Computed values

At the HSE06 level, C4H5N2O3P (space group P21/c, #14) shows a theoretical minimum direct band gap of 4.21 eV and a theoretical E_gap with SO coupling of 4.21 eV.

According to HSE06, SrZnSbBr (space group R-3m, #166) has a theoretical minimum direct band gap of 0.69 eV, a theoretical E_gap with SO coupling of 0.46 eV and a theoretical smallest direct gap including spin–orbit coupling (SOC) of 0.46 eV.